Computed values

Within DFT-r2SCAN, half-Heusler ScNiBi (F-43m) is found to have a net magnetic moment μ of 0.00 μB per atom.
Fe2In2Cr7S16 (Pm) was studied in DFT-r2SCAN, where its max. atomic moment equals 3.60 μ_B, its magnetic polarization J equals 0.27 T and its lowest energy among non-FM spin configurations, referenced to FM equals -60 meV per magnetic atom.
Within r2SCANh, Ba2LuAuO4 (P4/mmm) is found to have a calculated band-gap energy of 2.54 eV.
Sr2Cd3I10 (C2/m) was studied in HSE06+D3, where its cell volume per atom equals 37.8 A^3/atom.